According to r2SCAN+D3(BJ), the (100) surface of In3GaAl2N6 (space group C2) (5.0 Å film) has an E_vac − E_CBM of 4.20 eV.
At the MS-PBEl level, a sheet of In3Ga3S2Te4 (space group Cm) (3 layers) shows an E_vac − E_CBM of 3.92 eV.
At the HSE06 level, a (110)-oriented orthorhombic Al₂Se₃ surface (space group Imm2, No. 44) (10.9 Å film) shows an E_vac − E_CBM of 3.85 eV.
At the TASK level, a 2D form of monoclinic BiSBr (space group P2₁/m, No. 11) (5 layers) shows an E_vac − E_CBM of 4.21 eV.
According to r2SCAN, a 2D form of monoclinic Ti₂VSn₂S₁₀ (space group C2/m, No. 12) (1 layer) has an E_vac − E_CBM of 6.19 eV.
At the LDA level, a sheet of TiSn2S6 (space group P-31m) (1 layer) shows an E_vac − E_CBM of 6.43 eV.
At the HSE06 level, the (100) surface of KHSe3 (space group P-1) (12.6 Å film) shows an E_vac − E_CBM of 3.44 eV.
At the r2SCAN level, a (010)-oriented monoclinic CdSn₅Se₆ surface (space group C2/m, No. 12) (18.8 Å film) shows an E_vac − E_CBM of 4.26 eV.
According to r2SCAN+rVV10, a (010)-oriented monoclinic CoPS surface (space group P2₁/c, No. 14) (8.0 Å film) has an E_vac − E_CBM of 5.00 eV.
According to LDA, a 2D form of monoclinic SiTe (space group C2, No. 5) (3 layers) has an E_vac − E_CBM of 3.82 eV.
At the GAM level, a (010)-oriented orthorhombic SnGeSi surface (space group Imma, No. 74) (6.3 Å film, hydrogen-capped) shows an E_vac − E_CBM of 3.44 eV.
According to LDA, a 2D form of As₂Se₃ has an E_vac − E_CBM of 4.73 eV.
According to HSE06, a (010)-oriented monoclinic Pb₆S₂SeTe₃ surface (space group C2/m, No. 12) (13.2 Å film) has an E_vac − E_CBM of 3.48 eV.
According to r2SCAN+D3(BJ), a (010)-oriented orthorhombic BaO₃ surface (space group Aea2, No. 41) (3.6 Å film) has an E_vac − E_CBM of 1.31 eV.
According to r2SCAN, a (101)-oriented tetragonal Y₂Sc₄Sn₃O₂ surface (space group I4/mmm, No. 139) (8.5 Å film) has an E_vac − E_CBM of 2.87 eV.
According to HSE06, a (010)-oriented monoclinic ZnSnAsSb surface (space group Cc, No. 9) (8.6 Å film) has an E_vac − E_CBM of 4.25 eV.
According to PBEsol+D3, a (112̄0)-oriented rhombohedral Hg₃ZnTe₄ surface (space group R3m, No. 160) (11.3 Å film) has an E_vac − E_CBM of 4.02 eV.
At the rSCAN level, a (100)-oriented tetragonal Mg₅S₄Se surface (space group I4/mmm, No. 139) (3.7 Å film) shows an E_vac − E_CBM of 3.20 eV.
According to r2SCAN-L, a (112̄0)-oriented rhombohedral KIrS₂ surface (space group R3m, No. 160) (9.2 Å film) has an E_vac − E_CBM of 2.95 eV.
At the PBEsol level, a (001)-oriented tetragonal Sr₅Se₄Te surface (space group I4/m, No. 87) (12.6 Å film) shows an E_vac − E_CBM of 2.54 eV.
According to PBEsol, a (100)-oriented monoclinic Ca₂MoO₅ surface (space group C2, No. 5) (8.6 Å film) has an E_vac − E_CBM of 2.68 eV.
According to HSE06, Sn on the Hf site (12-fold site) in a sheet of HfSTe (1 in 12) (remark: doubtful) has an E_vac − E_CBM of 5.08 eV.
According to PBEsol, a (001)-oriented monoclinic PbAl₂TiO₆ surface (space group C2/c, No. 15) (5.5 Å film) has an E_vac − E_CBM of 3.04 eV.
According to PBEsol, the (11-20) surface of CaZrP2 (space group R3m) (3.8 Å film) has an E_vac − E_CBM of 3.81 eV.